Computed values

RPBE on rescaled rev-vdW-DF2 geometries run on C in place of one Si atom 3.5 Å below the Ni-terminated δ-Ni2Si(100) surface, axes b < a < c (remark: the same calculation in rev-vdW-DF2 missed its lab check on pure metals; the clean slab may be magnetic) finished: substitution energy (C taken from gaseous CH4 minus 2 H2, Si returned to solid Si) = 4.52 eV
BEEF-vdW on rescaled rev-vdW-DF2 geometries run on substitutional As at the Ir site 0.6 Å below the Si-terminated IrSi(011) surface, lattice parameters b < a < c, As moves off the lattice site on relaxation (remark: the same calculation in rev-vdW-DF2 missed its lab check on pure metals) finished: substitution energy (As taken from gaseous AsH3 minus 3/2 H2, Ir returned to solid Ir) = 0.14 eV
r2SCAN+rVV10 on rescaled rev-vdW-DF2 geometries run on Sb in place of one Si atom 0.4 Å below the Si-terminated TaSi2(10-12) surface (remark: the same calculation in rev-vdW-DF2 missed its lab check on pure metals) finished: substitution energy (Sb taken from gaseous SbH3 minus 3/2 H2, Si returned to solid Si) = -2.10 eV, segregation energy (from the like site 4.2 Å deep, negative if this site is favored) = -2.46 eV
BEEF-vdW on rescaled rev-vdW-DF2 geometries run on Zn in place of one W atom 4.4 Å below the W(110) surface (remark: the same calculation in rev-vdW-DF2 missed its lab check on pure metals) finished: substitution energy (Zn taken from solid Zn, W returned to solid W) = 1.20 eV